DFT results

*SiCl3N(C(CH3)(NCH3))(CH3) → *Me-amd + *SiCl3 on NiSi(111) (Ni/Si-term.), Me-amd: N,N'-dimethylacetamidinate | RPBE//rev-vdW-DF2 (remark: a lower, chelated state may have been missed; only an estimate, as no saddle converged; the reactant is unbound in this method, so this means little) | ETS − EIS, with the adsorbed reactant as initial state 0.74 eV
the reaction CH3NH* → CH2NH* + H* on Si-terminated Mo3Si(110) | optB88-vdW//rev-vdW-DF2 (remark: the same calculation in rev-vdW-DF2 missed its lab check) | ETS − EIS, with the adsorbed reactant as initial state 1.15 eV
CH3* + NH* formation from CH3NH* on the (210) plane of TiSi with a terminating Si layer (unit cell edges b < c < a) | r2SCAN+rVV10//rev-vdW-DF2 (remark: the same calculation in rev-vdW-DF2 missed its lab check) | ETS − EIS, with the adsorbed reactant as initial state 1.44 eV
the reaction TaBr5* → TaBr4* + Br* on Si-terminated TaSi2(10-12) | rev-vdW-DF2 (remark: this method missed its lab check) | ETS − EIS, with the adsorbed reactant as initial state 0.18 eV | energy of the activated complex relative to the reactant in the gas phase -1.98 eV
reaction Mo((CH3)3CN)2(N(CH3)2)2* → Mo((CH3)3CN)2(CH3NCH2)(N(CH3)2)* + H* on Si-terminated hexagonal MoSi2(10-11) | r2SCAN+rVV10//rev-vdW-DF2 (remark: the same calculation in rev-vdW-DF2 missed its lab check; further bonds break past the saddle) | ETS − EIS, with the adsorbed reactant as initial state 1.21 eV | energy of the activated complex relative to the reactant in the gas phase -1.60 eV
the reaction MoO(HCl)(NH)Cl2* → MoO(NH)Cl2* + HCl* on Mo/N-terminated β-Mo2N(001) | r2SCAN+rVV10//rev-vdW-DF2 (remark: the same calculation in rev-vdW-DF2 missed its lab check; only an estimate, as no saddle converged) | ETS − EIS, with the adsorbed reactant as initial state 0.28 eV
acetylacetone dissociation (Hacac* → acac* + H*) on Rh(111), Hacac: acetylacetone (enol), acac: acetylacetonate | rev-vdW-DF2 (remark: this method missed its lab check) | ETS − EIS, with the adsorbed reactant as initial state 0.77 eV | energy of the activated complex relative to the reactant in the gas phase -0.81 eV
the reaction TiNCl3* → TiCl3* + N* on N/Ti-terminated TiN(100) | r2SCAN+rVV10//rev-vdW-DF2 (remark: the same calculation in rev-vdW-DF2 missed its lab check) | ETS − EIS, with the adsorbed reactant as initial state 2.76 eV
the reaction AlCl3* → AlCl2* + Cl* on Ir(111) | RPBE//rev-vdW-DF2 | ETS − EIS, with the adsorbed reactant as initial state 0.38 eV | energy of the activated complex relative to the reactant in the gas phase -0.46 eV
CH2NH* -> CH2N* + H* on IrSi(011) with Si termination, in the b < a < c setting | r2SCAN+rVV10//rev-vdW-DF2 (remark: the same calculation in rev-vdW-DF2 missed its lab check) | ETS − EIS, with the adsorbed reactant as initial state 1.14 eV | energy of the activated complex relative to the reactant in the gas phase -0.84 eV
CH3N(ads) → CH3(ads) + N(ads) on Al-terminated γ-TiAl(110) | rev-vdW-DF2 (remark: this method missed its lab check) | ETS − EIS, with the adsorbed reactant as initial state 1.09 eV
CH2CCH2(ads) → CH2C(ads) + CH2(ads) on Si-terminated t-WSi2(112) | optB88-vdW//rev-vdW-DF2 (remark: the same calculation in rev-vdW-DF2 missed its lab check; the surface itself rearranges) | ETS − EIS, with the adsorbed reactant as initial state 0.71 eV | energy of the activated complex relative to the reactant in the gas phase -1.24 eV
reaction cyclo[C(CH2CH3)CH2CH2CHCH]* → EtCpH* + H* on Co/Si-terminated CoSi2(110), EtCpH: 1-ethylcyclopentadiene | RPBE//rev-vdW-DF2 | ETS − EIS, with the adsorbed reactant as initial state 0.78 eV
reaction CO* → C* + O* on Si-terminated C54-TiSi2(111) | RPBE//rev-vdW-DF2 (remark: the surface itself rearranges; a much lower path may exist; only an estimate, as no saddle converged) | ETS − EIS, with the adsorbed reactant as initial state 1.36 eV | energy of the activated complex relative to the reactant in the gas phase 0.46 eV
transfer of CO from adsorbed Ru(CO) to the Ru(0001) surface, leaving a Ru adatom | rev-vdW-DF2 (remark: this method missed its lab check) | ETS − EIS, with the adsorbed reactant as initial state 0.27 eV
the reaction SiH3N(C(CH3)(NCH3))(CH3)* → Me-amd* + SiH3* on Ni-terminated δ-Ni2Si(100) (axes b < a < c), Me-amd: N,N'-dimethylacetamidinate | optB88-vdW//rev-vdW-DF2 (remark: the same calculation in rev-vdW-DF2 missed its lab check; it probably has a faster way to split; only an estimate, as no saddle converged) | ETS − EIS, with the adsorbed reactant as initial state 0.78 eV | energy of the activated complex relative to the reactant in the gas phase -1.95 eV